At the PBE+U level, CsRbMnO3 (Cmce) shows an enthalpy of formation of -1.77 eV/atom.